Calculated properties

[r2SCAN + harmonic transition-state theory] near-interface Si dangling bond with three C neighbours in SiO2 on the polar 4H-SiC surfaces, 0.8 Å into the 4H-SiC from interface 1, the Si face, (0001), of 4H-SiC against SiO2, total charge -1, reaction: Si-H + H in a bond of the channel → bare Si + H2 (remark: one path at one site in one model; the bonds that change differ from those named; an end point may not be fully relaxed; more than one step, with one saddle converged; the reactants have a lower arrangement; only H's modes are counted; no tunnelling; the same calculation in HSE06 missed its lab check): forward H/D kinetic isotope effect at 125 °C = 2.9, forward H/D kinetic isotope effect at 400 °C = 2.0